First-principles data

Task: estimate the r2SCAN meta-GGA result for a Ga-on-Al substitution (Ga_{Al}) (4-fold site) in Sr2Pt4CuAl3 in P-4m2 (1/12 substitution).
Answer: ΔE_sub 0.2 eV

Task: estimate the mBEEF result for a Ti-on-Sc substitution (Ti_{Sc}) in Sc2V2O7 in C2/m (1/6 substitution) (remark: doubtful: it includes the strain energy of another functional's geometry).
Answer: ΔE_sub 1.7 eV

Task: estimate the r2SCAN meta-GGA result for a Hg-on-Zn substitution (Hg_{Zn}) in Nb3Zn in Pm-3n (1/8 substitution).
Answer: ΔE_sub 0.3 eV

Q: What does MACE-MPA-0 (machine-learned potential) give for a Sb-on-Nb substitution (Sb_{Nb}) in LiNbO2 in P63/mmc (1/8 substitution)?
A: The ΔE_sub is 4.9 eV.

Q: What does PET-OMat-S (machine-learned potential) give for a Li-on-Pt substitution (Li_{Pt}) in 1T-PtSe2 (1/9 substitution) (remark: doubtful: it includes the strain energy of another functional's geometry)?
A: The ΔE_sub is 0.7 eV.

Task: estimate the vdW-DF2 result for a Rh-on-Cu substitution (Rh_{Cu}) in T′-La2CuO4 (1/5 substitution) (remark: doubtful: it includes the strain energy of another functional's geometry).
Answer: ΔE_sub 0.5 eV

Task: estimate the DFT (PBEsol) result for a Mg-on-W substitution (Mg_{W}) in δ-WN in P-6m2 (1/18 substitution).
Answer: ΔE_sub -2.8 eV

Task: estimate the PET-OMat-S (machine-learned potential) result for Cu substituting for Al in Ni5Al2Ge in C2/m (1 in 8).
Answer: ΔE_sub 0.7 eV

Task: estimate the SevenNet-l3i5 (machine-learned potential) result for a Co-on-Pd substitution (Co_{Pd}) (12-fold site) in Pd5HgAs in P4/mmm (1/20 substitution).
Answer: ΔE_sub 1.1 eV

Q: What does r2SCAN+D4 give for a B-on-Si substitution (B_{Si}) in Zn2SiO5 in Imm2 (1/4 substitution)?
A: The ΔE_sub is 3.5 eV.

Q: What does vdW-DF2 give for a Cu-on-Ag substitution (Cu_{Ag}) in AgMnTiS4 in Imma (1/4 substitution) (remark: doubtful: it includes the strain energy of another functional's geometry)?
A: The ΔE_sub is -0.4 eV.

Task: estimate the HSE06 hybrid DFT result for Se substituting for S (site 1 of 3) in a sheet of In2Ga2S3Te3 (1 in 6) (remark: doubtful: it includes the strain energy of another functional's geometry).
Answer: ΔE_sub 0.0 eV